Calculated properties

NpVF₆ (Fm3̄m, cubic) by r2SCAN+U => energy above hull 108 meV/atom, density 4.39 g/cm³, formation energy with spin-orbit coupling -3.602 eV/atom